Compound & Space group & Case & Functional & Remark & Result \\
\hline
AlN (aluminium nitride) & - & Ga–Y defect pair (Ga_Al–Y_Al), charge +1, spin 1/2, about C1 symmetry, nucleus: Al with 4 N at 1.85 to 1.91 Å, 1.91 Å from the atom with the most spin & r2SCAN on HSE06 geometries & - & quadrupole coupling constant CQ(²⁷Al) 6.87 MHz; spin-up minus spin-down electron count in the atom's Voronoi cell -0.006 electrons \\
α-aluminum(III) oxide & R-3c & Cr replacing Al, charge +2, spin 1/2, about C1 symmetry, nucleus: Al with 6 O at 1.82 to 2.05 Å, 2.84 Å from the atom with the most spin & DD-PBE0 on HSE06 geometries & the sign means little, as η is near 1 & quadrupole coupling constant CQ(²⁷Al) 2.81 MHz \\